aqueous reaction of [Cu(H2O)4]⁺ with C2H7NO to form [Cu(C2H7NO)(H2O)2]⁺ and 2 H2O, ligand, in any protonation state: ethanolamine by ωB97M-V/C-PCM//B3LYP-D4 with no outer waters (remark: the same calculation in ωB97M-V/SMD missed its lab check) => log10 of the binding constant at 25 °C 6.6
CH2CH2CH2CH2CH2CH2 ring adsorbed on Ni(111) by optB88-vdW//rev-vdW-DF2 (remark: the same calculation in rev-vdW-DF2 missed its lab check) => adsorption energy (negative if bound) -0.72 eV, formation energy (against CH4(g) and H2(g)) 3.10 eV